Computed values

Formula, System, Theory, Remark, Result
CH3CH2O adsorbed on Mo(110) precovered with 2.9 (CH3)3CN per nm², 1.75 nm² cell, rev-vdW-DF2, -, minimum bond length from adsorbed-species oxygen to surface molybdenum 2.15 Å; C–H bond length in the adsorbate 1.10 Å; C–C bond length in the adsorbate 1.51 Å; C–O bond length in the adsorbate 1.45 Å
MoF4* on Si-terminated Mo3Si(110) precovered with 17.7 Si*/nm², 1.35 nm² cell, rev-vdW-DF2, the surface itself rearranges; the search may have missed a lower arrangement of the layer, minimum bond length from adsorbed-species molybdenum to surface silicon 2.51 Å; minimum bond length from adsorbed-species fluorine to surface silicon 1.70 Å; length of the longest Mo-F bond within the adsorbed species 2.29 Å